compound, symmetry, system, theory, remark, result
amorphous SiOₓ with x = 1.5 (modelled as Si44O66), -, "one HF molecule, at one cell's lowest site, centred 2.68 Å from the nearest atom of the undisturbed glass, closest contact H to O 1.73 Å", r²SCAN on r²SCAN+rVV10 geometries, not checked against measurements; the glass is a bond-switching model, "incorporation energy E_inc (free-gas reference, negative means bound) -0.43 eV"
polar orthorhombic (Pca21) ZrO2, -, "(011) film at 0% biaxial strain, lowest unconstrained path found for polarization reversal in 32 formula units", r²SCAN+rVV10, not checked against measurements, polarisation switching barrier 43.2 meV per formula unit
N6 Ta5, "P63/mcm, hexagonal", vanadium in an interstitial position, RPBE on r²SCAN geometries, not checked against measurements, E_sol(V) vs. bulk V 1.37 eV
single sodium atom on the (100) face of molybdenum, -, -, transition-state theory on RPBE with PBEsol's prefactor, "the same calculation in r2SCAN+rVV10 missed its lab check on barriers; only a scale, as the barrier is under 3 kT", adatom hop rate per path along the easy diffusion direction at 250 °C 1.6e+11 s⁻¹; adatom hop rate per path along the easy diffusion direction at 400 °C 2.8e+11 s⁻¹
diamond-cubic Ge, Fd-3m, "Ga on Ge's site next to S on Ge's site, at the measured lattice, charge 0, spin 1/2, about C3v symmetry, nucleus: Ge with 3 Ge at 2.45 to 2.46 Å and 1 S at 2.48 Å, with the most spin, mean of 3 alike", HSE06, the cell is far too small for this state; sensitive to the k-mesh; the isotropic part lacks core polarization, isotropic ⁷³Ge hyperfine constant -53.8 MHz; ⁷³Ge anisotropic hf coupling A_aniso (A∥ = A_iso + 2A_aniso) -5.27 MHz
monoclinic HfO2, P21/c, "N on O's site next to N on O's site, in its lowest form at each charge", DD-r²SCAN, the supercell may bias an open shell's anisotropy; not checked against measurements, "minimum eigenvalue of the elastic dipole tensor P(q = +3), electron chemical potential at the VBM (positive for a defect that expands the host) -0.4 eV; intermediate principal value of the force dipole tensor (elastic dipole, positive for dilation of the crystal) in the +3 charge state, E_F at the valence band top 8.4 eV; highest principal component of the elastic dipole tensor, P_max (charge state +3, Fermi level at the valence band maximum, positive for expansion of the host) 9.0 eV"
Sn at the Σ3(111)[1-10] coherent twin boundary in fcc Ir, -, "substituted for Ir, areal solute concentration 5.21 atoms/nm²", r2SCAN, -, d_min(Sn-Ir) 2.72 Å; Bader charge on the tin solute 1.17 e; change in grain boundary normal expansion with respect to the clean boundary 0.14 Å
amorphous oxide of In and Zn in the atomic ratio 5:1, -, "In atom (bonded to 6 O; 2.57 Å from the defect) at interstitial H (charge +1; as a hydroxyl; nearest metals In at 2.6 Å, In at 2.6 Å, In at 2.6 Å, In at 2.8 Å and In at 3.4 Å)", r2SCAN, "such values missed their lab check, which had only other elements; a learned potential made the glass", ¹¹⁵In quadrupolar coupling constant C_Q 105 MHz; η_Q 0.21
amorphous oxide of Ga and Zn in the atomic ratio 5:1, -, "Ga atom (bonded to 4 O; to 5 O without the defect; 2.21 Å from the defect) at an O vacancy (charge 0; the missing O was bonded to 3 Ga; nearest metals Ga at 1.5 Å, Ga at 1.6 Å, Ga at 2.2 Å, Ga at 3.1 Å and Zn at 3.5 Å)", HSE06 on r²SCAN geometries, such values missed their lab check; a learned potential made the glass, ⁷¹Ga quadrupolar coupling constant C_Q -26.1 MHz
α-cristobalite SiO2(101) with 2.4 –OSiMe3 and 2.4 OH per square nanometre, -, "reaction O-H* + ZnEt2 → O-ZnEt* + C2H6 (first ligand exchange), 1.63 nm² supercell", transition-state theory on r²SCAN+rVV10, this method missed its lab check on barriers, log10 of the reaction rate per free site (s⁻¹) from the gas phase at 1 Torr and 100 °C -1.5; log10 of the reaction rate per free site (s⁻¹) from the gas phase at 1 Torr and 200 °C -1.4; log10 of the reaction rate per free site (s⁻¹) from the gas phase at 1 Torr and 300 °C -1.3; log10 of the reaction rate per free site (s⁻¹) from the gas phase at 1 Torr and 400 °C -1.1; lg(k/s⁻¹) for passage over the barrier from the adsorbed state at 100 °C 1.8; lg(k/s⁻¹) for passage over the barrier from the adsorbed state at 200 °C 4.0
carborundum, "P63mc, hexagonal", "interstitial Li at the core of the basal 90° Shockley partial dislocation with Si core atoms, 4H polytype, Burgers vector 1/3⟨1-100⟩, line along ⟨11-20⟩, glide plane (0001), core structure: glide set, with the single-period reconstruction, one defect per 12.3 Å of line", r2SCAN, -, "shortest interatomic distance to Li at the core in charge state +1 2.03 Å; Löwdin atomic charge of Li at the dislocation core (defect charge state +1) 0.78 e; distance of the lowest-energy site from the dislocation core centre, charge state +1 2.5 Å; excess Voronoi volume of its most stable site in the clean dislocation core, for charge state +1 2.8 %"
aqueous reaction H15FSi10 (SMILES F[SiH]1[SiH]2[SiH2][SiH]3[SiH2][SiH]([SiH2]2)[SiH2][SiH]1[SiH2]3) + HOCl → HCl + H15FOSi10 (SMILES F[SiH]1O[SiH]2[SiH2][SiH]3[SiH2][SiH]([SiH2]2)[SiH2][SiH]1[SiH2]3), -, "non-ionized species at 1 mol·L⁻¹ in pure water, solvent not modeled explicitly", r²SCAN-D4/SMD//B3LYP-D4, checked against only a few measurements, Δ_rG(25 °C) -408.0 kJ/mol
wurtzite aluminium nitride, -, "N–Si defect pair (N(i)–Si(Al)), Q = +1, S = 1/2, point group ~Cs", HSE06, -, N↑ − N↓ summed over all Al atoms 0.05 electrons; N↑ − N↓ summed over all N atoms 0.94 electrons; N↑ − N↓ summed over all Si atoms 0.01 electrons
180°-rotated stack of monolayer CdCl2 on monolayer ZrSe2 with its registry midway between AbC AcB and AbC BaC, -, "stacking sequence read from the bottom up, capital letters denote anions, lattice-matched by strain", rev-vdW-DF2, not checked against measurements, ΔV (top vacuum − bottom vacuum) 58.4 mV
diamond cubic Si, Fd-3m, "Ge on Si's site next to Zn on Si's site, net spin 1 μB at charge -1 and 0 μB at charge -2", HISS, this method missed its lab check, (−1/−2) level relative to the valence band maximum 0.86 eV; (−1/−2) level's depth below the conduction band minimum 0.56 eV
InGaZnO4 with an amorphous structure, -, "reaction Zn-O + H2S → Zn-SH + H-O of one molecule with one Zn-O bond, at one 2.06 Å bond picked as typical, with the attacked Zn bonded to 5 O, and the leaving O to 1 Ga, 1 Zn and 2 In at angles of 95°, 104° and 125° to the bond", rev-vdW-DF2 on r²SCAN+rVV10 geometries, the same calculation in r2SCAN+rVV10 missed its lab check on reaction energies; a learned potential made the glass; other bonds change too; the search is unsure in glasses with a metal; the molecule falls apart with no barrier; includes a lasting rearrangement of the glass, energy of the product minus that of the free molecule plus the empty glass 1.92 eV
homogeneous gas-phase silylation step WOF4 + SiH2Cl2 → WO(SiHCl2)F3 + HF, -, -, transition-state theory with Eckart tunneling on PW6B95-D3(BJ)//ωB97X-D3(BJ) (ωB97X-V for some structures), not checked against measurements, decadic logarithm of the reaction rate constant in cm³ per molecule per second at 100 °C in the high-pressure limit -41.9; decadic logarithm of the reaction rate constant in cm³ per molecule per second at 200 °C in the high-pressure limit -36.1; decadic logarithm of the reaction rate constant in cm³ per molecule per second at 300 °C in the high-pressure limit -32.3; decadic logarithm of the reaction rate constant in cm³ per molecule per second at 400 °C in the high-pressure limit -29.5
H interstitial close to the Si(111)/Si3N4 interface, -, "depth 4.1 Å in Si (interface 2), bonded to 2 Si in charge state +1 and to 1 Si in charge state -1", HSE06, one site in one model; shallow levels aren't counted; its depth differs with its charge, ground-state charge state in the p-type limit (E_F at the Si VBM) 1 e; stable charge state with the Fermi level at the conduction band minimum of Si -1 e
Y3Al5O12 garnet, -, "substitutional Re on the Al site (Re(Al)), site 16a, first coordination shell 6 × O, average site–O distance 1.92 Å", r2SCAN, -, Bader charge on Re for defect charge state q = -2 0.99 e
bare (10-10)-oriented GaN surface, -, "ordered monolayer of the carboxylic acid C11H5F17O2 (R-COOH → RCOO* + H*, R = 1H,1H,2H,2H-perfluorodecyl, H* on a surface anion), packing density 2.43 molecules/nm², 2 per supercell", rev-vdW-DF2, not checked against measurements, "average reaction energy per adsorbate (uncoated surface and gas as reference, negative = favourable) -4.09 eV; ΔE_rxn per unit area (vs uncoated surface + gas, negative if exothermic) -10.0 eV/nm²"
wurtzite BeO, P63mc, "B on Be's site next to Li on Be's site, charge 0, atom: B with 4 O at 1.45 to 1.53 Å, part of the defect", r²SCAN ΔSCF, "such values missed their lab check, which had only other elements", "B 1s binding energy minus that of boron substituting for beryllium in charge state +1 -0.75 eV; initial-state term of ΔE_B(B 1s) (reference: B on the Be site, defect charge +1) -0.77 eV; final-state component of the B 1s CLS (vs. B_Be with q = +1) 0.02 eV"
amorphous Ga-Zn oxide (Ga:Zn = 1:5), -, "Zn atom (bonded to 4 O; 3.01 Å from the defect) at an O vacancy holding one H (charge +1; as H on metal; the missing O was bonded to 2 Ga and 1 Zn; nearest metals Ga at 1.9 Å, Ga at 2.0 Å, Zn at 2.6 Å, Zn at 3.0 Å and Zn at 3.4 Å)", r2SCAN, "such values missed their lab check; a learned potential made the glass; the sign means little, as η is near 1", ⁶⁷Zn quadrupolar coupling constant C_Q -9.3 MHz; η_Q 1
reaction 3 Hf(N(CH3)2)3Cp(g) + 4 (CH3)2NNH2(g) → Hf3N4(s) + 3 CpH(g) + 3 HN(CH3)2(g) + CH3NCH2(g) + 9/2 C2H4(g) + 9 HCN(g) + 15 H2(g), -, -, rev-vdW-DF2, "this method missed its lab check, putting depositions too far uphill", ΔE_elec of reaction 16.79 eV; reaction free energy at 200 °C with each gas at 1 bar -6.64 eV; reaction free energy at 300 °C with each gas at 1 bar -10.60 eV; reaction free energy at 400 °C with each gas at 1 bar -14.57 eV
clean Al(111), -, "ordered monolayer of the thiol C12H10S (R-SH → RS* + ½ H2, R = biphenyl-4-yl), packing density 4.84 molecules/nm², 2 per supercell", rev-vdW-DF2, this kind of calculation missed its lab check; such changes were mostly too negative; a thicker slab binds a little more weakly, Φ_coated − Φ_uncoated -0.73 eV